Ta2AlB6 in R-3m; PBEsol (remark: doubtful: the cell and its end members may not have kept one structure); energy of mixing from AlB2 and TaB2 in the P6/mmm structure 0.186 meV/atom